Computed values

Calculations on RbNaRuO3 in C2/c with r²SCAN + spin-orbit coupling yield a valence spin splitting of 0.00 meV, a valence spin splitting coefficient α of 0.00 eV Å, a conduction spin splitting of 0.00 meV and a conduction spin splitting coefficient α of 0.00 eV Å. With r²SCAN, we obtain for Al2CrPt9 in P4/mmm a states at the Fermi level of 0.93 per eV per atom. Calculations on RbCdCl3 (rubidium cadmium chloride) in Pnma with r²SCAN+rVV10 yield a field gradient Vzz (Rb) of -2.54 ×10²¹ V/m², a field gradient's asymmetry (Rb) of 0.73, a quadrupole coupling size (Rb) of 8.19 MHz, a highest NQR line (Rb) of 4.44 MHz, a field gradient Vzz (Cd) of -5.18 ×10²¹ V/m² and a field gradient's asymmetry (Cd) of 0.87. Calculations on Ba2LaO6Os in C2/m with r²SCAN shifted to the HSE06 gap yield a refractive index at long wavelengths of 2.19, an electronic permittivity of 4.79, a refractive index at 589 nm of 2.31, a birefringence at long wavelengths of 0.045, a birefringence at 589 nm of 0.085 and an onset of direct absorption at 1 per μm of 2.83 eV. Calculations on La4AuIn12 in Im-3m with r²SCAN yield an absorption of a small sphere in water (400 to 700 nm) of 17 μm²/μm³ and an absorption of a small sphere in water (700 to 1350 nm) of 3.1 μm²/μm³. With r²SCAN+U+rVV10, we obtain for Br6CaK2Mn in R-3 a calculated band gap of 4.50 eV. With r²SCAN, we obtain for Sm3Si2O8Cl in Pnma a mean Bader charge (Sm) of 2.26 e, a mean Bader charge (Si) of 3.31 e, a mean Bader charge (O) of -1.58 e and a mean Bader charge (Cl) of -0.77 e. Calculations on CuPt2Sc in I4/mmm with r²SCAN yield an interband ε2 (0.5 eV) of 3.9, an interband ε2 (0.75 eV) of 12, an interband ε2 (1 eV) of 15, an interband ε2 (1.25 eV) of 25, an interband ε2 (1.5 eV) of 31 and an interband ε2 (2 eV) of 26.